Bi3Hf4Ni4Sb in Fmm2; DFT (r2SCAN) (remark: doubtful: it includes the strain energy of another functional's geometry); excess enthalpy over a mechanical mixture of Pmma HfNiBi and Pmma HfNiSb -2.121 meV per atom